At the GGA-PBE level, ordered Ga₀.₅Al₀.₅As [P3m1, No. 156] (ordered, space group P3m1, 17% unlike pairs) shows a V/N of 23.8 Å3/atom.